First-principles data

Task: estimate the SevenNet-l3i5 (machine-learned potential) result for Ba2AlAs in Amm2, orthorhombic.
Answer: shear modulus (Hill average) 14.54 GPa, Young's modulus (Hill average) 36.11 GPa, Poisson's ratio (Hill average) 0.242, longitudinal speed of sound in a polycrystal 3.083 km/s, transverse speed of sound in a polycrystal 1.798 km/s and elastic Debye temperature 181.9 K

Task: estimate the PET-OMat-S (machine-learned potential) result for PtPdSi2 in Pmn2_1, orthorhombic.
Answer: shear modulus (Hill average) 64.79 GPa and Young's modulus (Hill average) 171.0 GPa

Task: estimate the PET-OMat-S (machine-learned potential) result for Mg3ZnSSeTe2 in Pm, monoclinic.
Answer: shear modulus (Hill average) 15.94 GPa, Young's modulus (Hill average) 42.42 GPa, highest zone-centre vibration of the computed cell 318.1 cm⁻¹, energy of mixing from Mg4SSeTe2 and Zn4SSeTe2 in the Pm structure 28.36 meV/atom, Poisson's ratio (Hill average) 0.330 and longitudinal speed of sound in a polycrystal 4.133 km/s

Q: What does SevenNet-l3i5 (machine-learned potential) give for TiMoP2 in Imm2?
A: The shear modulus (Hill average) is 71.67 GPa, the Young's modulus (Hill average) is 187.8 GPa, the Poisson's ratio (Hill average) is 0.310, the longitudinal speed of sound in a polycrystal is 6.735 km/s, the transverse speed of sound in a polycrystal is 3.531 km/s and the elastic Debye temperature is 478.3 K.

Q: What does MACE-MPA-0 (machine-learned potential) give for ordered Ta0.25Nb0.75O2 in Cmmm, orthorhombic?
A: The shear modulus (Hill average) is 75.43 GPa and the Young's modulus (Hill average) is 204.8 GPa.

Task: estimate the PET-MAD-S 1.6 (machine-learned potential) result for Ge3Sn3P6N2 in P-6, hexagonal.
Answer: shear modulus (Hill average) 27.73 GPa, Young's modulus (Hill average) 69.24 GPa, elastic constant C11 84.23 GPa, elastic constant C12 23.84 GPa, elastic constant C13 21.95 GPa and elastic constant C33 111.0 GPa

Q: What does MACE-MPA-0 (machine-learned potential) give for HfSnGeSiO8 in P-1, triclinic?
A: The shear modulus (Hill average) is 115.4 GPa, the Young's modulus (Hill average) is 292.9 GPa, the highest zone-centre vibration of the computed cell is 803.0 cm⁻¹, the energy of mixing from Sn2GeSiO8 and Hf2GeSiO8 in the C2/m structure is 5.053 meV/atom, the Poisson's ratio (Hill average) is 0.269 and the longitudinal speed of sound in a polycrystal is 7.310 km/s.

Task: estimate the DFT-r2SCAN result for La2ScAlO6 in R-3, rhombohedral.
Answer: shear modulus (Hill average) 71.72 GPa, Young's modulus (Hill average) 190.2 GPa and highest zone-centre vibration of the computed cell 730.8 cm⁻¹

Q: What does PET-OMAD-S+D3(BJ) (machine-learned potential) give for Bi2Sb2S3TeSe2 in Cm, monoclinic?
A: The shear modulus (Hill average) is 14.72 GPa, the Young's modulus (Hill average) is 39.51 GPa, the highest zone-centre vibration of the computed cell is 289.2 cm⁻¹, the energy of mixing from Bi2Sb2S3Te3 and Bi2Sb2S3Se3 in the Cm structure is 5.206 meV/atom and the Poisson's ratio (Hill average) is 0.342.

Task: estimate the PET-OMat-S (machine-learned potential) result for Al2NP in R3m, rhombohedral.
Answer: shear modulus (Hill average) 60.15 GPa, Young's modulus (Hill average) 152.6 GPa, elastic constant C11 183.0 GPa, elastic constant C12 52.02 GPa, elastic constant C13 69.39 GPa and elastic constant C33 261.9 GPa

Task: estimate the PET-OMat-S (machine-learned potential) result for ZrTiInC in P-6m2, hexagonal.
Answer: shear modulus (Hill average) 75.85 GPa, Young's modulus (Hill average) 185.7 GPa, elastic constant C11 228.0 GPa, elastic constant C12 64.67 GPa, elastic constant C13 50.77 GPa and elastic constant C33 221.2 GPa

Q: What does DFT-r2SCAN give for Ag2ReTcO8 in I-4, tetragonal?
A: The shear modulus (Hill average) is 13.02 GPa, the Young's modulus (Hill average) is 35.87 GPa, the highest zone-centre vibration of the computed cell is 957.0 cm⁻¹, the energy of mixing from AgTcO4 and AgReO4 in the I41/a structure is 0.082 meV/atom, the Poisson's ratio (Hill average) is 0.378 and the longitudinal speed of sound in a polycrystal is 3.236 km/s.

Task: estimate the optB88-vdW result for GeBiSbTe4 in R3m, rhombohedral.
Answer: shear modulus (Hill average) 18.72 GPa, Young's modulus (Hill average) 46.64 GPa, elastic constant C11 67.21 GPa, elastic constant C12 18.33 GPa, elastic constant C13 20.43 GPa and elastic constant C33 34.73 GPa

Task: estimate the MACE-MPA-0 (machine-learned potential) result for kesterite Ag2ZnSiSe4.
Answer: shear modulus (Hill average) 13.56 GPa, Young's modulus (Hill average) 37.26 GPa, elastic constant C11 69.68 GPa, elastic constant C12 45.87 GPa, elastic constant C13 41.73 GPa and elastic constant C33 52.83 GPa

Q: What does DFT-PBE give for InAlO3 in R3c, rhombohedral?
A: The shear modulus (Hill average) is 94.38 GPa, the Young's modulus (Hill average) is 238.4 GPa, the elastic constant C11 is 351.5 GPa, the elastic constant C12 is 142.8 GPa, the elastic constant C13 is 81.35 GPa and the elastic constant C33 is 239.5 GPa.

Task: estimate the rigid-ion Morse (force field) result for SnGe2O6 in C2.
Answer: shear modulus (Hill average) 13.45 GPa, Young's modulus (Hill average) 27.12 GPa, Poisson's ratio (Hill average) 0.008, longitudinal speed of sound in a polycrystal 2.724 km/s, transverse speed of sound in a polycrystal 1.918 km/s and elastic Debye temperature 235.7 K

Q: What does PET-OMAD-S (machine-learned potential) give for Al6N3As2P in P31m, trigonal?
A: The shear modulus (Hill average) is 37.42 GPa, the Young's modulus (Hill average) is 100.5 GPa, the highest zone-centre vibration of the computed cell is 625.4 cm⁻¹, the Poisson's ratio (Hill average) is 0.343, the Vickers hardness (empirical estimate) is 5.650 GPa and the longitudinal speed of sound in a polycrystal is 6.769 km/s.

Task: estimate the GFN1-xTB (tight binding) result for GaAl2P3 in P3m1, trigonal.
Answer: shear modulus (Hill average) 35.34 GPa, Young's modulus (Hill average) 89.63 GPa, elastic constant C11 118.2 GPa, elastic constant C12 42.05 GPa, elastic constant C13 34.33 GPa and elastic constant C33 122.1 GPa

Task: estimate the PET-OMat-S (machine-learned potential) result for SnPbSi3Ge5 in P1, triclinic.
Answer: shear modulus (Hill average) 37.11 GPa, Young's modulus (Hill average) 91.00 GPa, highest zone-centre vibration of the computed cell 367.9 cm⁻¹ and energy of mixing from Sn2Si3Ge5 and Pb2Si3Ge5 in the C2 structure 1.108 meV/atom

Task: estimate the SevenNet-l3i5+D3(BJ) (machine-learned potential) result for MgZnGa3AlO8 in R3m, rhombohedral.
Answer: shear modulus (Hill average) 76.67 GPa, Young's modulus (Hill average) 200.9 GPa, highest zone-centre vibration of the computed cell 682.2 cm⁻¹, energy of mixing from Zn2Ga3AlO8 and Mg2Ga3AlO8 in the R-3m structure -1.113 meV/atom, Poisson's ratio (Hill average) 0.310 and longitudinal speed of sound in a polycrystal 7.315 km/s

Q: What does EAM (force field) give for Co4Cu3Ag in P-6m2, hexagonal?
A: The shear modulus (Hill average) is 43.21 GPa, the Young's modulus (Hill average) is 117.2 GPa, the elastic constant C11 is 194.3 GPa, the elastic constant C12 is 119.7 GPa, the elastic constant C13 is 86.01 GPa and the elastic constant C33 is 249.8 GPa.

Q: What does revPBE+D3(BJ) give for ordered CdTe0.5Se0.5 in P-4m2, tetragonal?
A: The shear modulus (Hill average) is 12.26 GPa, the Young's modulus (Hill average) is 33.84 GPa, the energy of mixing from CdTe and CdSe in the F-43m structure is 10.99 meV/atom, the Poisson's ratio (Hill average) is 0.380, the longitudinal speed of sound in a polycrystal is 3.324 km/s and the transverse speed of sound in a polycrystal is 1.461 km/s.

Task: estimate the PET-OMat-S (machine-learned potential) result for PtAuSnGe7 in P1.
Answer: shear modulus (Hill average) 23.02 GPa, Young's modulus (Hill average) 61.99 GPa, highest zone-centre vibration of the computed cell 181.7 cm⁻¹ and energy of mixing from PtAuSn8 and PtAuGe8 in the C222 structure 12.46 meV/atom

Q: What does MACE-MPA-0 (machine-learned potential) give for MgCdZnO3 in C2/m, monoclinic?
A: The shear modulus (Hill average) is 52.52 GPa, the Young's modulus (Hill average) is 140.1 GPa, the highest zone-centre vibration of the computed cell is 491.3 cm⁻¹, the energy of mixing from Mg2ZnO3 and Cd2ZnO3 in the C2/m structure is 41.94 meV/atom, the Poisson's ratio (Hill average) is 0.334 and the longitudinal speed of sound in a polycrystal is 5.843 km/s.